Computed values

Compound  Symmetry  Case  Functional  Remark  Computed VBM–CBM gap [eV]
CrMoO4  R3m  (1+1) SL  HSE06  -  0.00
Ir3Ni2  R-3m  -  PBEsol+DMFT  -  0.00
AuAlZn  P4/nmm  (1+1) SL  HSE06  -  0.00
HfNi2Si2  I4/mmm  -  HSE06  -  0.00
Ni4AlGaSi2Ge4  P1  (1+1) SL  r2SCAN  -  0.00
AgPtB  P-6m2  (2+2) SL  HISS  -  0.00
Sc2Ti2GaGe  P4mm  (1+1) SL  WC  -  0.00
Mn2CoIrPt4  P4/mmm  2 + 2 superlattice  HSE06  not the ground state  0.00